Simulation summary

Formula, Case, Method, Remark, Result
aqueous-phase ligand exchange between [TeO(OH)₂(H₂O)₂] and HF yielding [TeF(OH)₃(H₂O)] + H₂O, -, r2SCAN-D4/SMD//B3LYP-D4 with 12 explicit outer waters, "not checked against measurements, and ωB97M-V/SMD's mean absolute error on binding constants is 1.8 log units", logarithm of the equilibrium constant (log_10 K) at 25 °C 1.3
the aqueous equilibrium [SiF4(OH)2]²⁻ + HF ⇌ [SiF5(OH)]²⁻ + H2O, -, LC-ωPBE-D3(BJ)/SMD//B3LYP-D4 with no outer waters, "not checked against measurements, and ωB97M-V/SMD's mean absolute error on binding constants is 8.1 log units", logarithm of the equilibrium constant (log_10 K) at 25 °C 11.8
formation of [SbF₂(OH)₂]⁻ and H₂O from [SbF(OH)₃]⁻ and HF in aqueous media, -, r2SCAN-D4/SMD//B3LYP-D4 with 12 explicit outer waters, "not checked against measurements, and ωB97M-V/SMD's mean absolute error on binding constants is 1.8 log units", logarithm of the equilibrium constant (log_10 K) at 25 °C 5.0
the aqueous equilibrium [Ge(OH)6]²⁻ + H2O2 ⇌ [Ge(HO2)(OH)5]²⁻ + H2O, "ligand, in any protonation state: peroxide", PBE0-D3(BJ)/SMD//B3LYP-D4 with no outer waters, "not checked against measurements, and ωB97M-V/SMD's mean absolute error on binding constants is 8.1 log units", logarithm of the equilibrium constant (log_10 K) at 25 °C 4.1
aqueous equilibrium [MoO3(OH)]⁻ + C9H7NO ⇌ [MoO3(C9H6NO)(H2O)]⁻, "ligand, in any protonation state: 8-hydroxyquinolinate", ωB97M-V/SMD//B3LYP-D4 with no outer waters, "not checked against measurements, and ωB97M-V/SMD's mean absolute error on binding constants is 8.1 log units", logarithm of the equilibrium constant (log_10 K) at 25 °C -1.4; standard-state reaction Gibbs free energy (25 °C) 8.3 kJ/mol
the aqueous equilibrium [MoF5(OH)]⁻ + HF ⇌ [MoF6]⁻ + H2O, -, PBE0-D3(BJ)/SMD//B3LYP-D4 with no outer waters, "not checked against measurements, and ωB97M-V/SMD's mean absolute error on binding constants is 8.1 log units", logarithm of the equilibrium constant (log_10 K) at 25 °C 3.4
exchange equilibrium [GeCl₃(OH)₃]^2- + Cl^- + H^+ <=> [GeCl₄(OH)₂]^2- + H₂O in aqueous medium, -, ωB97M-V/SMD//B3LYP-D4 with 12 explicit outer waters, "not checked against measurements, and ωB97M-V/SMD's mean absolute error on binding constants is 1.8 log units; a species often fell apart among outer waters", logarithm of the equilibrium constant (log_10 K) at 25 °C -1.3; standard-state reaction Gibbs free energy (25 °C) 7.6 kJ/mol
the aqueous equilibrium [MoO4]²⁻ + H2O2 ⇌ [MoO3(O2)]²⁻ + H2O, "ligand, in any protonation state: peroxide", ωB97M-V/SMD//B3LYP-D4 with 12 explicit outer waters, "not checked against measurements, and ωB97M-V/SMD's mean absolute error on binding constants is 1.8 log units", logarithm of the equilibrium constant (log_10 K) at 25 °C 0.2; standard-state reaction Gibbs free energy (25 °C) -1.2 kJ/mol
aqueous-phase conversion of [Ge(OH)₆]²⁻ to [Ge(C₃H₂O₄)(OH)₄]²⁻ with uptake of one C₃H₄O₄ and release of 2 H₂O, "ligand, in any protonation state: malonate", ωB97M-V/SMD//B3LYP-D4 with 12 explicit outer waters plus a DLPNO-CCSD(T) correction found without them, "not checked against measurements, and ωB97M-V/SMD's mean absolute error on binding constants is 1.8 log units; a species often fell apart among outer waters", logarithm of the equilibrium constant (log_10 K) at 25 °C 15.2
aqueous equilibrium [GeCl2(OH)2(H2O)] + Cl⁻ + H⁺ ⇌ [GeCl3(OH)] + 2 H2O, -, PBE0-D3(BJ)/SMD//B3LYP-D4 with no outer waters and a literature proton hydration energy, "not checked against measurements, and ωB97M-V/SMD's mean absolute error on binding constants is 8.1 log units", logarithm of the equilibrium constant (log_10 K) at 25 °C 8.1
aqueous-phase ligand exchange between [TaO(OH)₃(H₂O)₂] and H₃PO₄ yielding [Ta(HPO₄)(OH)₃(H₂O)₂] + H₂O, "ligand, in any protonation state: phosphate", ωB97M-V/SMD//B3LYP-D4 with 12 explicit outer waters, "not checked against measurements, and ωB97M-V/SMD's mean absolute error on binding constants is 1.8 log units", logarithm of the equilibrium constant (log_10 K) at 25 °C 5.8; standard-state reaction Gibbs free energy (25 °C) -33.1 kJ/mol
conversion of [GeF(OH)₃(H₂O)] to [GeF₂(OH)₂(H₂O)₂] by uptake of one HF molecule in water, -, LC-ωPBE-D3(BJ)/SMD//B3LYP-D4 with no outer waters, "not checked against measurements, and ωB97M-V/SMD's mean absolute error on binding constants is 8.1 log units", logarithm of the equilibrium constant (log_10 K) at 25 °C -0.1